Calculated properties

[r2SCAN on r2SCAN+rVV10 geometries] (2×2)-O_hcp/Ru(0001) at θ_O = 0.25, intact adsorbed SiCl4, coverage 0.99 per nm² (remark: at best metastable, as a reacted form is lower): work function with the adsorbate = 4.70 eV
[r2SCAN on r2SCAN+rVV10 geometries] adsorbate-free Mo (110) facet, intact adsorbed Mo(C6H6)2, coverage 0.89 per nm² (remark: partly dissociated, with a bond stretched by over 18%; at best metastable, as a reacted form is lower): work function with the adsorbate = 3.12 eV